Sn7Si2C (R3m) / LDA (remark: doubtful: it includes the strain energy of another functional's geometry) / heat of formation: 0.56 eV per atom
InSeCl7 (P1) / rev-vdW-DF2 / theoretical energy gap: 2.64 eV
HfNb2Cu (P4/mmm) / PBEsol / electronic density of states near the Fermi level (within about 0.2 eV): 0.896 states/eV per atom
Mn2C (Pnnm) / PBEsol / cell parameter a: 4.344 Å / lattice parameter b: 4.612 Å / unit-cell parameter c: 2.794 Å / ρ: 7.232 g/cm^3 / mean nearest-neighbour (NN) spacing: 1.913 Å / minimum first-shell distance around C: 1.913 Å
Co2NiCu (P4mm) / r²SCAN / V/N: 10.9 Å3/atom
Fe2B (I4/mcm) / MVS / magnetic moment per atom: 1.54 μB/atom [measured: saturation moment per atom 1.27 μB (CuAl2 type)]
Ga4AlP5 (I-4m2), at 4.5 GPa / r²SCAN / volume change: -4.494 %
LaZnSi2 (P21/m) / SOGGA (remark: doubtful: it includes the strain energy of another functional's geometry) / heat of formation: -0.58 eV per atom
SnGeO4 (Cmmm), +2.4% biaxial strain in the (100) plane, other dimensions held / GW (G0W0@HSE06) / theoretical energy gap: 3.04 eV
alpha-Ta2C (P-3m1), +2.25% shear strain between [1-100] and [0001] / r²SCAN / mean nearest-neighbour (NN) spacing: 2.187 Å / minimum first-shell distance around Ta: 2.187 Å / d_max from Ta to its first coordination shell: 2.200 Å
Cu3AgIn5 (I-4m2) / PET-OMat-S (machine-learned potential) / heat of formation: 0.01 eV per atom
NaCuI6 (P-1), on the lattice of NaAuI6 / PET-OMAD-S (machine-learned potential) / arithmetic mean of the Voigt and Reuss shear moduli: 3.63 GPa / Young's modulus (Voigt–Reuss–Hill average): 9.21 GPa / Poisson's ratio (Hill): 0.268 / speed of sound (longitudinal, polycrystalline): 1.637 km s⁻¹ / isotropic aggregate VS: 0.921 km s⁻¹ / Debye temperature from elastic wave velocities: 88.37 K
Cs2U2O7 (C2/m), +1.5% biaxial strain in the (001) plane / LDA / V/N: 18.9 Å3/atom
BaCaPt (P4/nmm) / PET-MAD-S 1.6 (machine-learned potential) (remark: without LO-TO splitting) / highest Γ-point phonon frequency: 236 cm⁻¹
LaLuS3 (Pnma) / r²SCAN / directional harmonic mean hole mass ⟨1/mh*⟩⁻¹: 0.527 m_e
La2Fe2O3S2 (I4/mmm), spins ferromagnetic / PBEsol (remark: doubtful) / magnetic moment per atom: 0.74 μB/atom